DFT results

Q: What does r2SCAN with HSE06 band edges give for an O self-interstitial (O_i) in Ruddlesden-Popper HfO4Sr2 (in the growth environment that most promotes this defect) (remark: further charges may be stable; The perfect crystal gains by a distortion that a defect or a carrier set off in another calculation, so it is probably unstable at 0 K, and these numbers are for the undistorted form)?
A: The formation energy with Fermi level at valence band top (charge 0) is 0.94 eV.

Q: What does r2SCAN with HSE06 band edges give for W on Mg's site in Sr2MgWO6 in I4/m (in the growth that favours it most)?
A: The formation energy with Fermi level at valence band top (charge +3) is -9.56 eV, the formation energy with Fermi level at valence band top (charge +2) is -5.88 eV and the formation energy with Fermi level at valence band top (charge +1) is -2.20 eV.

Task: estimate the r2SCAN with HSE06 band edges result for a Cl-on-O substitution (ClO) in In2O7Si2 in C2/m, #12 (2c position, (x, y, z) = (0, 0, 0.5), growth chemical potentials minimizing the defect's E_form) (remark: further charges may be stable).
Answer: formation energy with Fermi level at valence band top (charge +1) -0.90 eV

Q: What does r2SCAN with HSE06 band edges give for S on F's site in Ba3NF3 in P21/m (site 2e at 0.65 0.25 0.61, in equilibrium with the phases into which the crystal would decompose) (remark: further charges may be stable)?
A: The formation energy with Fermi level at valence band top (charge 0) is 1.55 eV and the formation energy with Fermi level at valence band top (charge -1) is 2.29 eV.

Q: What does r2SCAN with HSE06 band edges give for O vacancy in Mg3V2O8 in R-3m (site 18h at 0.15 0.85 0.58, in the growth that favours it most) (remark: further charges may be stable)?
A: The formation energy with Fermi level at valence band top (charge +2) is -3.48 eV and the formation energy with Fermi level at valence band top (charge +1) is -1.03 eV.

Task: estimate the r2SCAN with HSE06 band edges result for a Cl-on-O substitution (ClO) in Hf3N2O3 in Cm, #8 (Wyckoff site 2a, (x, y, z) = (0.91, 0, 0.82), atomic chemical potentials minimizing the defect formation energy).
Answer: formation energy with Fermi level at valence band top (charge +1) -0.94 eV, formation energy with Fermi level at valence band top (charge 0) 2.33 eV and formation energy with Fermi level at valence band top (charge -1) 5.89 eV

Task: estimate the r2SCAN with HSE06 band edges result for a Zr vacancy (VZr) in ordered Zr0.5Ti0.5O2 in P2/c, #13 (in the growth environment that most promotes this defect).
Answer: formation energy with Fermi level at valence band top (charge +4) 2.98 eV

Q: What does r2SCAN with HSE06 band edges give for a Nb vacancy (VNb) in Ba2LaNbO6 in C2/m, #12 (in the growth environment that most promotes this defect)?
A: The formation energy with Fermi level at valence band top (charge +3) is 1.55 eV, the formation energy with Fermi level at valence band top (charge +2) is 2.62 eV, the formation energy with Fermi level at valence band top (charge 0) is 5.92 eV, the formation energy with Fermi level at valence band top (charge -1) is 7.57 eV, the formation energy with Fermi level at valence band top (charge -3) is 11.60 eV and the formation energy with Fermi level at valence band top (charge -5) is 16.21 eV.

Task: estimate the r2SCAN with HSE06 band edges result for a S-on-N substitution (SN) in baddeleyite-type NOTa (in the growth environment that most promotes this defect) (remark: further charges may be stable).
Answer: formation energy with Fermi level at valence band top (charge +1) 0.63 eV

Task: estimate the r2SCAN with HSE06 band edges result for an O-on-N substitution (ON) in Mg3MoN4 in Pmn21, #31 (4b position, fractional coordinates 0.23, 0.68, 0.6, equilibrated with the material's decomposition products) (remark: further charges may be stable).
Answer: formation energy with Fermi level at valence band top (charge +1) -1.01 eV

Q: What does r2SCAN with HSE06 band edges give for a F-on-O substitution (FO) in Na3O6Rb2Re in C2/m, #12 (4i site at (0.3, 0, 0.67), under the growth conditions most favorable for the defect) (remark: further charges may be stable)?
A: The formation energy with Fermi level at valence band top (charge 0) is 0.15 eV.

Task: estimate the r2SCAN+rVV10 with HSE06 band edges result for a La-on-Ba substitution (LaBa) in hexagonal antiperovskite Ba3NSb (in the growth environment that most promotes this defect) (remark: further charges may be stable).
Answer: formation energy with Fermi level at valence band top (charge +1) -0.80 eV and formation energy with Fermi level at valence band top (charge 0) 0.62 eV

Q: What does r2SCAN with HSE06 band edges give for a Nd-on-Ba substitution (NdBa) in sanbornite (BaO5Si2) (in the growth environment that most promotes this defect) (remark: further charges may be stable)?
A: The formation energy with Fermi level at valence band top (charge +1) is -3.55 eV and the formation energy with Fermi level at valence band top (charge -1) is 9.37 eV.

Task: estimate the r2SCAN with HSE06 band edges result for Sb on W's site in W2O3(PO4)2 in Pnma (site 4c at 0.2 0.25 0.6, in the growth that favours it most).
Answer: formation energy with Fermi level at valence band top (charge +1) 0.86 eV, formation energy with Fermi level at valence band top (charge 0) 2.20 eV and formation energy with Fermi level at valence band top (charge -1) 4.92 eV

Q: What does r2SCAN with HSE06 band edges give for a Mo-on-Nb substitution (MoNb) in Wadsley–Roth Nb9O25P in I-4, #82 (Wyckoff site 8g, x = 0.11, y = 0.22, z = -0.01, growth conditions minimizing the defect's E_form) (remark: further charges may be stable; By its imaginary polar vibration the perfect crystal would distort at 0 K, and these numbers are for the undistorted form)?
A: The formation energy with Fermi level at valence band top (charge +1) is -2.67 eV and the formation energy with Fermi level at valence band top (charge 0) is 0.15 eV.

Task: estimate the r2SCAN with HSE06 band edges result for a Nb-on-Ti substitution (NbTi) in O4SnTi in Cm, #8 (Wyckoff site 2a, (x, y, z) = (0.34, 0, 0.82), atomic chemical potentials minimizing the defect formation energy) (remark: further charges may be stable).
Answer: formation energy with Fermi level at valence band top (charge +1) -2.85 eV and formation energy with Fermi level at valence band top (charge 0) 0.26 eV

Q: What does r2SCAN with HSE06 band edges give for a Mn-on-Cu substitution (MnCu) in ordered CuInTe0.5S1.5 in C2, #5 (in the growth environment that most promotes this defect) (remark: further charges may be stable)?
A: The formation energy with Fermi level at valence band top (charge +1) is -0.32 eV.

Task: estimate the r2SCAN with HSE06 band edges result for a La-on-Ba substitution (LaBa) in BaBi2O6 in P-31m, #162 (host decomposition products as atomic reservoirs) (remark: further charges may be stable).
Answer: formation energy with Fermi level at valence band top (charge +1) -1.47 eV

Task: estimate the r2SCAN with HSE06 band edges result for antisite Sn on the Bi sublattice (SnBi) in BiO6SbSn in P-31c, #163 (in the growth environment that most promotes this defect) (remark: further charges may be stable).
Answer: formation energy with Fermi level at valence band top (charge +1) -0.19 eV

Task: estimate the r2SCAN with HSE06 band edges result for antisite vanadium on the Al sublattice in AlO4V in P-1, #2 (2i site at (0.25, 0.8, 0.09), under the growth conditions most favorable for the defect).
Answer: formation energy with Fermi level at valence band top (charge +2) -4.01 eV, formation energy with Fermi level at valence band top (charge +1) -2.44 eV, formation energy with Fermi level at valence band top (charge 0) 0.12 eV and formation energy with Fermi level at valence band top (charge -1) 3.77 eV

Task: estimate the r2SCAN with HSE06 band edges result for antisite Ge on the Hf sublattice (GeHf) in GeHf3O8 in I-42m, #121 (4d (0, 0.5, 0.25), growth limit minimizing the defect's ΔH_f) (remark: further charges may be stable).
Answer: formation energy with Fermi level at valence band top (charge 0) 0.31 eV, formation energy with Fermi level at valence band top (charge -1) 5.52 eV and formation energy with Fermi level at valence band top (charge -2) 9.54 eV

Task: estimate the r2SCAN with HSE06 band edges result for a Mn-on-Mg substitution (MnMg) in ordered Mg0.125Zn0.875Se in F-43m, #216 (in the growth environment that most promotes this defect).
Answer: formation energy with Fermi level at valence band top (charge +2) 0.36 eV, formation energy with Fermi level at valence band top (charge +1) 0.05 eV and formation energy with Fermi level at valence band top (charge 0) 0.00 eV

Task: estimate the r2SCAN with HSE06 band edges result for a Cl-on-O substitution (ClO) in In6O12Te in R-3, #148 (Wyckoff position 18f (0.02, 0.22, 0.4), at the chemical potential limit most favorable to the defect).
Answer: formation energy with Fermi level at valence band top (charge +1) -0.18 eV

Task: estimate the r2SCAN with HSE06 band edges result for a W-on-Nb substitution (WNb) in Nb2O5 in P1, #1 (Wyckoff site 1a, (x, y, z) = (0.71, 0.47, 0.0), atomic chemical potentials minimizing the defect formation energy) (remark: further charges may be stable).
Answer: formation energy with Fermi level at valence band top (charge +1) -2.87 eV and formation energy with Fermi level at valence band top (charge 0) 0.17 eV

Q: What does r2SCAN with HSE06 band edges give for a S-on-N substitution (SN) in Ba2N8Si5 in Pmn21, #31 (Wyckoff site 2a, (x, y, z) = (0, 0.8, 0.84), atomic chemical potentials minimizing the defect formation energy) (remark: further charges may be stable)?
A: The formation energy with Fermi level at valence band top (charge +1) is 1.60 eV.

Q: What does r2SCAN with HSE06 band edges give for a Sn-on-Bi substitution (SnBi) in Bi2O6S in C2/c, #15 (in the growth environment that most promotes this defect)?
A: The formation energy with Fermi level at valence band top (charge +1) is -0.90 eV.

Q: What does r2SCAN+rVV10 with HSE06 band edges give for a Si-on-vanadium substitution (Si_V) in shcherbinaite (O5V2) (in the growth environment that most promotes this defect)?
A: The formation energy with Fermi level at valence band top (charge +2) is -0.02 eV, the formation energy with Fermi level at valence band top (charge +1) is 1.22 eV, the formation energy with Fermi level at valence band top (charge 0) is 2.81 eV and the formation energy with Fermi level at valence band top (charge -1) is 4.80 eV.

Q: What does r2SCAN with HSE06 band edges give for N on C's site in Al6C3N2 in R-3m (site 6c at 0 0 0.13, in the growth that favours it most) (remark: further charges may be stable; Its formation energy is below zero at every Fermi level, so either the crystal takes up this defect in bulk, or a competing phase that would limit it isn't listed)?
A: The formation energy with Fermi level at valence band top (charge +1) is -1.08 eV.

Task: estimate the r2SCAN with HSE06 band edges result for Eu on Sr's site in SrBe2N2 in I4/mcm (in the growth that favours it most).
Answer: formation energy with Fermi level at valence band top (charge 0) 0.04 eV

Q: What does r2SCAN with HSE06 band edges give for a K-on-Ba substitution (KBa) in Ba3NaO6Ta in R-3c, #167 (in the growth environment that most promotes this defect)?
A: The formation energy with Fermi level at valence band top (charge 0) is 0.98 eV.

Q: What does r2SCAN with HSE06 band edges give for Mg on V's site in CuMgVO4 in Cmcm (in the growth that favours it most)?
A: The formation energy with Fermi level at valence band top (charge -3) is 8.41 eV.

Task: estimate the r2SCAN with HSE06 band edges result for a Cr-on-Nb substitution (CrNb) in InNbO6Sr2 in P21/c, #14 (in the growth environment that most promotes this defect) (remark: further charges may be stable).
Answer: formation energy with Fermi level at valence band top (charge +1) -0.16 eV, formation energy with Fermi level at valence band top (charge 0) 1.41 eV, formation energy with Fermi level at valence band top (charge -1) 3.51 eV and formation energy with Fermi level at valence band top (charge -2) 6.43 eV